{"compound": "AlAuSe2", "space_group": "P4_2/m, no. 84", "method": "HSEsol", "calculated minimum direct energy gap [eV]": 3.97, "calculated energy gap including spin-orbit interaction [eV]": 3.43, "mass density [g cm⁻³]": 5.57, "decomposition energy ΔEd (compound minus competing phases) [meV per atom]": 32}
{"compound": "Co4MgGd", "space_group": "F-43m, no. 216", "method": "r2SCAN meta-GGA", "cell volume per atom [Å^3/atom]": 14.5}
{"compound": "Ba2CuSnO5", "space_group": "P4/mmm", "method": "r²SCAN+rVV10", "site magnetic moment (max.) [μ_B]": 0.58, "Js [T]": 0.00, "FM stabilisation energy against the most favourable competing order [meV per magnetic atom]": -73}
{"compound": "ZrFe4N5", "space_group": "P3m1, no. 156", "method": "r2SCAN meta-GGA", "cell volume per atom [Å^3/atom]": 11.4}
{"compound": "CdZnO4H4", "space_group": "Cc, no. 9", "method": "r²SCAN+D4", "cell volume per atom [Å^3/atom]": 8.9}
{"compound": "CoCu2I4", "space_group": "P-42m, no. 111", "system": "transition: Néel", "method": "r²SCAN+U+rVV10 fit to orders, mean field", "molecular-field Néel point (fit to ordered spin states) [K]": 17}
{"compound": "ZnZr5Sb3", "space_group": "P6_3/mcm, no. 193", "method": "r²SCAN+rVV10", "mass density [g cm⁻³]": 7.88, "decomposition energy ΔEd (compound minus competing phases) [meV per atom]": -107, "crystal binding energy relative to isolated atoms [eV per atom]": 5.28, "DOS at EF [per eV per atom]": 0.42}
{"compound": "manganochromite (Cr2MnO4)", "method": "r2SCAN meta-GGA", "ΔHf [eV per atom]": -2.35}
{"compound": "Cu4TiS4", "space_group": "I-42m", "method": "GGA-PBE", "ΔHf [eV per atom]": -0.62}
{"compound": "VNa5O4F2", "space_group": "P2_1, no. 4", "method": "the Bethe-Salpeter equation (on r²SCAN's bands)", "lowest singlet exciton binding energy from the Bethe–Salpeter equation [eV]": 3.538, "energy offset ΔE of the lowest optically bright exciton from the lowest singlet state [meV]": 397, "offset above S1 of the lowest singlet exciton that is not optically dark [meV]": 397, "first bright exciton's total oscillator strength [per nm³]": 0.12, "polarization-maximized oscillator strength of the lowest bright excitonic transition [per nm³]": 0.3, "singlet–triplet exchange splitting of the lowest exciton [meV]": 423.2}
{"compound": "BeB3O5F", "space_group": "P21", "method": "r2SCAN meta-GGA", "net spin moment [μB/atom]": 0.00}
{"compound": "TcAgF7", "space_group": "P-1, no. 2", "method": "r²SCAN+rVV10", "cell volume per atom [Å^3/atom]": 14.1}
{"compound": "LaLi6Ge2", "space_group": "R-3m, no. 166", "system": "no spin", "method": "r²SCAN+rVV10", "cell volume per atom [Å^3/atom]": 21.2}
{"compound": "TiWBr6", "space_group": "P42/m", "method": "r²SCAN+U", "remark": "the magnetic order is undecided", "net spin moment [μB/atom]": 0.50}
{"compound": "VPS3", "space_group": "C2/m", "method": "HSE06+D3", "site magnetic moment (max.) [μ_B]": 2.31, "Js [T]": 0.00, "FM stabilisation energy against the most favourable competing order [meV per magnetic atom]": -238}
{"compound": "Ruddlesden-Popper Mn2Sr3O7", "method": "GGA-PBE", "net spin moment [μB/atom]": 0.00}
{"compound": "Ga5Dy7Ba18O36", "space_group": "Amm2, no. 38", "method": "HSE06 hybrid DFT", "mass density [g cm⁻³]": 6.67, "decomposition energy ΔEd (compound minus competing phases) [meV per atom]": 66}
{"compound": "cubic perovskite TiBaO3", "method": "HSE06 hybrid DFT", "calculated energy gap [eV]": 3.26, "lab value": "band gap = 3.41 eV (thermal gap from high-temperature equilibrium conductivity (above 600 C), conductivity minimum vs PO2)"}
{"compound": "Fe2MnO4", "space_group": "Imma, no. 74", "system": "transition: Curie", "method": "r²SCAN+U fit to orders, Monte Carlo", "Curie temperature from exchange parameters fitted to energies of magnetic configurations [K]": 786, "lab value": "Fe2MnO4 (spinel, Fd-3m): Curie temperature = 603 K (bulk)"}
{"compound": "CoRbO2", "space_group": "C2/c, no. 15", "method": "r²SCAN+U", "net spin moment [μB/atom]": 0.00}
{"compound": "NaOH", "space_group": "Imm2, no. 44", "method": "r²SCAN+D3", "mass density [g cm⁻³]": 2.34, "decomposition energy ΔEd (compound minus competing phases) [meV per atom]": 41, "lab value": "NaOH (Cmcm): density = 2.03 g/cm³"}
{"compound": "Y3MnAu5", "space_group": "R-3", "method": "GGA-PBE", "mass density [g cm⁻³]": 11.27, "decomposition energy ΔEd (compound minus competing phases) [meV per atom]": 71, "crystal binding energy relative to isolated atoms [eV per atom]": 4.24, "DOS at EF [per eV per atom]": 0.61}
{"compound": "UCu2O4", "space_group": "C2/m, no. 12", "method": "r²SCAN+rVV10", "ΔHf [eV per atom]": -2.03}
{"compound": "RaAg2SnTe4", "space_group": "Ama2", "method": "HSE06 hybrid DFT", "calculated minimum direct energy gap [eV]": 1.55}
{"compound": "BaSrNbMoO6", "space_group": "I-4", "method": "r²SCAN+rVV10", "net spin moment [μB/atom]": 0.00}
{"compound": "cubic Hf3N4", "space_group": "I-43d, no. 220", "method": "GGA-PBE", "modulus of rigidity (G) [GPa]": 116, "E-modulus [GPa]": 292}
{"compound": "Mn16O31", "space_group": "Fmm2, no. 42", "method": "r²SCAN+U", "remark": "the magnetic order is undecided", "site magnetic moment (max.) [μ_B]": 3.14, "Js [T]": 0.05, "FM stabilisation energy against the most favourable competing order [meV per magnetic atom]": -15}
{"compound": "LiCsF2", "space_group": "C2/c, no. 15", "method": "r2SCAN meta-GGA", "calculated energy gap [eV]": 7.37}
{"compound": "Ga3Co", "space_group": "P4_2/mnm, no. 136", "method": "GGA-PBE", "mass density [g cm⁻³]": 7.01, "decomposition energy ΔEd (compound minus competing phases) [meV per atom]": -60, "crystal binding energy relative to isolated atoms [eV per atom]": 3.48, "DOS at EF [per eV per atom]": 0.22}
{"compound": "antifluorite Li2Se", "method": "r²SCANh", "ΔHf [eV per atom]": -1.46, "lab value": "formation enthalpy = -425.9 kJ/mol (298.15 K, bomb calorimetry)"}
{"compound": "AlFeO2", "space_group": "R-3m, no. 166", "method": "r²SCAN+U", "ΔHf [eV per atom]": -2.29}
{"compound": "TaInSr2O6", "space_group": "P2_1/c, no. 14", "method": "r2SCAN meta-GGA", "net spin moment [μB/atom]": 0.00}